perovskite CaTiO3 with 2 Ca replaced by La and 2 Ti by Sc in a supercell of 8 formula units, stress-free P1 structure, one SQS configuration / r2SCAN+rVV10 (remark: not checked against measurements) / O weight at the valence band maximum (VBM) 0.95 / CBM Ti fraction 0.93 / CBM O fraction 0.05
RhH* → Rh* + H* on Rh(111) / rev-vdW-DF2 (remark: this method puts whole depositions too far uphill) / ΔE_r (each adsorbed species calculated separately) 0.03 eV
V_Mo on the bcc Mo(310) surface, supercell enlarged to 156 sites, unreconstructed / DFT-PBEsol (remark: the same calculation in r2SCAN missed its lab check on pure metals' adatoms) / energy barrier to migration parallel to [001] 1.74 eV / migration energy E_m for motion across [001] 2.12 eV
SiOCH, modeled as methylated amorphous SiO2 with 2.8 Si-CH3 and 1.4 OH per nm², reaction [C4H9O3P]H* + Ru(EtCp)(dmpd) → [C4H9O3P]Ru(EtCp)* + Hdmpd (Ru(EtCp)(dmpd) = (2,4-dimethylpentadienyl)(ethylcyclopentadienyl)ruthenium) at a full inhibitor layer of butylphosphonic acid (bound by BuPO3H2 + OH* → PC4H10O3* + H2O; 0.7 per nm²), 1.45 nm² surface unit cell / ωB97M-V//r2SCAN+rVV10 (remark: not checked against measurements; one patch of a glass that a learned potential made; the slab may have a lower form) / ΔE_rxn (separated reactants → adsorbed products) -0.33 eV / reaction energy between isolated reactants and isolated products 0.61 eV
low-density a-InGaZnO4 model with ρ = 5.53 g·cm⁻³, Ga atom (bonded to 5 O; 3.77 Å from the defect) at interstitial H (charge -1; as H on metal; nearest metals In at 1.9 Å, In at 2.0 Å, Zn at 2.2 Å, Ga at 3.2 Å and Zn at 3.3 Å) / DFT (r2SCAN) (remark: not checked against measurements; a learned potential made the glass; usually not the lowest form at this charge; without the cell's charged background, about 0.2 eV higher per unit of positive charge; with the core hole its sign may differ) / initial-state Ga 1s core-level shift (CLS) from the mean Ga binding energy in the defect-free film 0.32 eV / initial-state chemical shift of the Ga 1s XPS binding energy from the same atom's defect-free value -0.11 eV
gas-phase dissociative ionization e⁻ + ZnMe(vinyl) → Zn(vinyl) + CH3⁺ + 2 e⁻ / PBE0-D3(BJ)//ωB97X-D3(BJ) (remark: not checked against measurements) / reaction threshold energy from thermochemistry at 0 K 13.08 eV
β-Si3N4(0001) with NH2 and NH coverages of 6.0 and 6.0 nm⁻², band of the N-H stretch of hydrogen-bonded NH bonded to two Si (2 modes per cell) at the reacting site after the step N-H* + SiMe2(NMe2)2 → N-SiMe2(NMe2)* + HNMe2, 1.5 nm² supercell / r2SCAN+rVV10 (remark: not checked against measurements; the product may have lower forms) / per-cell infrared absorption intensity for light polarized normal to the surface 52 km/mol
layered hexagonal (held flat) GaN with Mg on 12.5% of the cation sites and Hf on 12.5% of the cation sites, stress-free, one quasi-random Ga36Mg6Hf6N48 cell / DFT-PBEsol (remark: not checked against measurements) / cell length a 3.398 angstrom / c 4.626 angstrom
AlH2(PH3)⁺ → AlH2⁺ + PH3 (gas phase) / ωB97M-V//ωB97X-D3(BJ) (remark: not checked against measurements) / 0 K dissociation energy 1.67 eV
hydroxylated α-Al2O3(0001) surface with 15.3 bridging OH groups per nm², surface O atom (bonded to H and 2 Al, and to Al of the adsorbate; donating 2 H bonds to O; level with the adsorbate-free surface's top heavy atom; one of 2 alike) beside the adsorbed product of the step O-AlMe(OiPr)* + H2O → O-Al(OH)(OiPr)* + CH4 (earlier: AlMe2(OiPr) monomer binds at O-H and loses Me as CH4), 0.73 nm⁻² coverage / PBEsol ΔSCF on r2SCAN+rVV10 geometries (remark: its lab check passed, but had no case like this; the product may have lower forms) / O 1s binding energy (referenced to the vacuum level of the adsorbate-free surface, calibrated to one measured line) 535.93 eV / O 1s binding energy shift relative to the substrate peak 1.59 eV
the Σ43 (335)[1-10] symmetric tilt grain boundary in fluorite CoSi2 / DFT (r2SCAN) (remark: may include another fault beside the boundary; a lower structure may exist; may depend on the cell's size) / radius of the largest interstitial hole, to the nearest nucleus 2.29 angstrom
detachment of the CH2CH2CHCHCH2CHCHCH ring from Cu(cyclo[CH2CH2CHCHCH2CHCHCH])* on Cu(111), with both the ring and Cu remaining adsorbed / rev-vdW-DF2 (remark: this method puts whole depositions too far uphill) / ΔE_r (each adsorbed species calculated separately) 0.41 eV